Computed values

[LDA] Mo1 N6 Ti3 V2 (No. 25): D(E) averaged from about 0.4 eV below to about 0.4 eV above EF = 0.584 states/eV per atom
[revPBE] S2 W1, 2D form, biaxially strained in plane by +1%: E_vac − E_VBM = 5.6 eV